Computed values

When rhombohedral Co₂Ga₄Mn (112̄0) (R3̄m) is calculated with r2SCAN meta-GGA, the surface formation energy is 1.48 J m-2.
When cubic OSc₃Zn (111) (Pm3̄m) is calculated with r2SCAN meta-GGA, the surface formation energy is 1.56 J m-2.
When CdInSbTe (R3m) is calculated with a fit to the RPA's screening (on r²SCAN's bands), the range-separation parameter of the model dielectric function is 1.11 Å⁻¹.
We ran DFT-LDA on NaLaPb2 (P4/mmm) and found that its bulk modulus B is 49 GPa.
When wurtzite magnesium sulphide (P6₃mc) (no spin) is calculated with HSE06+D3, the formation energy from the elements is -1.61 eV per atom. In the lab, MgS (Fm-3m) shows a formation enthalpy of -346 kJ/mol (298.15 K).
When tetragonal NThTl (P4/nmm) is calculated with r2SCAN meta-GGA, the calculated density is 10.52 g/cm³, the ΔE vs. competing phases is -113 meV atom⁻¹, the cohesive energy of the solid is 5.54 eV per atom and the N(E_F) is 0.45 per eV per atom.
When PbHg7Zn8S16 (P1) is calculated with r²SCANh, the net magnetization is 0.00 μB per atom.
When the (130) surface of Hf3SiC (Cmcm) is calculated with r2SCAN meta-GGA (remark: on (130), next to Hf), the E_ads(dissociated H₂O, adjacent fragments, r2SCAN) is -3.09 eV.
When rhombohedral B₆Ba₂O₁₂Pb (R3̄) is calculated with r2SCAN meta-GGA, the atomic volume is 13.4 Å3/atom.
We ran r²SCAN+rVV10 on rhombohedral BiGaTe₂ (R3m) and found that its calculated density is 6.79 g/cm³, its ΔE vs. competing phases is 175 meV atom⁻¹ and its cohesive energy of the solid is 2.79 eV per atom.
When tetragonal ordered Mg₀.₈Zn₀.₂O (I4/m) is calculated with r2SCAN meta-GGA (remark: no self-trapped carrier was found), the self-trapping energy of the electron polaron is 0.00 eV.
When trigonal CdHg₂SeTe₂ (P3m1) is calculated with r2SCAN meta-GGA, the shear modulus G is 14 GPa and the Young modulus is 38 GPa.